DFT results

We ran harmonic transition-state theory on optB88-vdW//rev-vdW-DF2 on the reaction Si3H8* → SiH3SiH2* + SiH3* on Si-terminated PtSi(011) (axes b < a < c) precovered with 6.3 Cl per nm² (surface cell area 1.58 nm²) (remark: the same calculation in rev-vdW-DF2 missed its lab check on clean surfaces' barriers; the surface itself rearranges) and found that its common logarithm of the rate constant of the back reaction in s⁻¹ per site, at 300 °C and unit coverages is -1.3.
When orthorhombic ZrSi2 (space group Cmcm, orthorhombic) (C49, cell axes c < a < b, [001] tensile loading with transverse stresses relaxed to zero) is calculated with r2SCAN, the transverse strain perpendicular to the loading direction and to [100] at 1% tensile strain is -0.3 %, the transverse strain perpendicular to the loading direction and to [100] at 2.5% tensile strain is -0.6 %, the transverse strain perpendicular to the loading direction and to [100] at 5% tensile strain is -1.1 % and the transverse strain perpendicular to the loading direction and to [100] at 7.5% tensile strain is -1.9 %.
We ran rev-vdW-DF2 on Al(acac)Cl adsorbed on Al-terminated NiAl(100) (acac: acetylacetonate) (remark: this method missed its lab check) and found that its reaction energy of formation from solid aluminum and the gases CH4, H2O, HCl and H2 is -0.62 eV.
When the gas-phase dissociation Co(acac)(C4H6) → Co(acac) + 1,3-C4H6 (acac: acetylacetonato, ligand: butadiene) is calculated with B2GP-PLYP-D3(BJ)//ωB97X-D3(BJ) (remark: not checked against measurements; spin-contaminated; an electronic state is unsure), the bond dissociation energy at 0 K is 2.05 eV.